Calculated properties

compound & symmetry & case & functional & remark & result \\
\hline
hexagonal La2O3 & - & O_i-O_i complex, charge -2, at a 6-fold site of O, C1 symmetry, local vibrational mode: the 4th highest of 6 & r2SCAN & its lab check passed, but had no case like this; may lie within the host's longitudinal optical band & harmonic wavenumber shift Δν̃ of the doubly ¹⁸O-labeled defect relative to the ¹⁶O/¹⁶O defect -3.7 cm^-1 \\
Ta5N6 & P63/mcm & Y on Ta's site, the lowest of the inequivalent sites & PBEsol on r²SCAN geometries & not checked against measurements & Y impurity formation energy, referenced to bulk Y and bulk Ta -1.09 eV \\
W & Pm-3n, cubic & diffusion of interstitial C, CH4 and H2 partial pressures of 1 bar each, dilute-solution approximation, compound formation neglected & r²SCAN+rVV10 + harmonic transition-state theory on rescaled r²SCAN geometries and vibrations & the same calculation in r2SCAN missed its lab check on diffusivities & log10 P (permeability in atoms/m/s, T = 100 °C) -20.4; log10 P (permeability in atoms/m/s, T = 400 °C) 1.1; log10 P (permeability in atoms/m/s, T = 800 °C) 11.4 \\
Th diffusion along the coincidence interface of Ir(111) with TiN(001) & - & near-coincidence 16:11 cell, rotated through 4.3°, TiN layer under 3.6% and 0.3% in-plane strain & r2SCAN & this method missed its lab check; an idealized interface & segregation energy relative to the most stable site in bulk Ir (negative = favourable) -1.75 eV \\
CoCl2 adsorbed on Si-terminated CoSi2(111) precovered with 6.3 I per nm² & - & 1.12 nm² cell & rev-vdW-DF2 & the layer rearranges into a lower form than its reference & d_min(Co–Si), adsorbate Co to surface Si 2.26 Å; nearest-neighbour distance from adsorbate Co to surface Co 2.64 Å; d_min(Cl–Si), adsorbate Cl to surface Si 2.25 Å; Co–Cl bond length in the adsorbate 2.38 Å \\
(111)Si/SiO2 structure & - & Si atom (bonded to 4 Si at 2.36 to 2.42 Å; 2.4 Å from the defect's centre; 1.5 Å into the Si from the interface) at a Si vacancy (charge -1; spin moment 1 μB; 0.9 Å into the Si from the interface) in a stack & PBEsol ΔSCF on HSE06 geometries & atoms' shifts narrowly missed their lab check; one small model of the interface; the mean of any spin-split line; the carrier is trapped on other atoms nearby; the frozen core made Si's shifts 12% too large in test molecules & defect-induced shift in the Si 2p binding energy of the same atom -0.35 eV \\
zinc-blende GaP & F-43m & Tc on Ga's site, charge -1, spin 1/2, about C3v symmetry, nucleus: P with 1 Tc at 2.33 Å and 3 Ga at 2.34 Å, 2.33 Å from the atom with the most spin & HSE06 & the isotropic part lacks core polarization & ³¹P principal hyperfine coupling constant (smallest in magnitude) 27.4 MHz; ³¹P principal hyperfine coupling constant (intermediate in magnitude) 27.4 MHz; largest-magnitude eigenvalue of A(³¹P) 66.2 MHz \\
the gas-phase protolysis AlCl2F + HCl → AlCl3 + HF & - & - & ωB97M-V//ωB97X-D3(BJ) & - & ΔH_rxn at 298 K 25.4 kJ/mol; reaction free energy ΔG at 100 °C and 1 bar 29.4 kJ/mol; reaction free energy ΔG at 200 °C and 1 bar 30.5 kJ/mol; reaction free energy ΔG at 300 °C and 1 bar 31.5 kJ/mol; reaction free energy ΔG at 400 °C and 1 bar 32.6 kJ/mol \\